Computed values

TiSnSe4 (space group C2/m), sheet, 1 layer | DFT (PBEsol) | E_vac − E_F: 5.70 eV